Calculated properties

DFT-HSE06 predicts that an O vacancy decorated with H and F near the interface of amorphous SiO$_{2}$ on amorphous InGaZnO$_{4}$ (1.3 Å into the amorphous InGaZnO4 from interface 1) (remark: one site in one model; a lower structure may be missing; not checked against measurements) has a binding energy (positive if bound) relative to a free H atom and a free F atom (charge +2 before and after) of 7.90 eV, a binding energy (positive if bound) relative to a free H atom and a free F atom (Fermi level at the VBM of amorphous InGaZnO4) of 7.90 eV, a binding energy (positive if bound) relative to a free H atom and a free F atom (Fermi level at mid-gap of amorphous InGaZnO4) of 7.90 eV and a binding energy (positive if bound) relative to a free H atom and a free F atom (Fermi level at the CBM of amorphous InGaZnO4) of 7.90 eV.